First-principles data

r2SCAN on r2SCAN+rVV10 geometries gives a surface Pt atom (bonded to 9 Pt, and to C of the adsorbate; 1.0 Å below the adsorbate-free surface's top heavy atom; one of 2 alike) beside the adsorbed product of the step Ru(dmbd)(CO)3 → C9H9O3Ru* + H* (Ru(dmbd)(CO)3 dissociates at a C-H bond of one of the diene's methyls; dmbd = 2,3-dimethylbutadiene) on (2×2) phase of fcc-site O on Pt(111) at 1/4 ML coverage (at a coverage of 0.94/nm²) (remark: the program warned about the relaxation's electronic state; the product may have lower forms) a Q_Bader of Pt (ground state) of 0.03 e and an atoms-in-molecules (AIM) charge on Pt with the core vacancy present and its charge counted of 0.10 e. r²SCAN predicts that migration of the platinum interstitial in MoC (P-6m2) has a q_Bader(Pt) at the transition state of -0.54 e, a μ(Pt) at the transition state of 0 μB, a defect relaxation volume in the saddle-point configuration of 23.5 Å3, a nearest platinum-carbon distance at the transition state of 2.04 angstrom and a nearest platinum-molybdenum distance at the transition state of 2.35 angstrom.